Q: What does HSE06 on r2SCAN geometries give for an O atom (bonded to 2 In and 2 Zn; 3.00 Å from the defect) at an O vacancy holding one H (charge -1; as H on metal; the missing O was bonded to 1 In, 1 Ga and 1 Zn; nearest metals In at 1.5 Å, Ga at 1.7 Å, Zn at 1.9 Å, Zn at 3.4 Å and Zn at 3.4 Å) in low-density amorphous structure of InGaZnO4 at 5.24 grams per cubic centimetre (remark: such values missed their lab check; a learned potential made the glass; metals trap two of the electrons, and in HSE06 such forms are almost never as stable as charge +1; the sign means little, as η is near 1)?
A: The ¹⁷O quadrupole coupling constant (C_Q) is 4.22 MHz.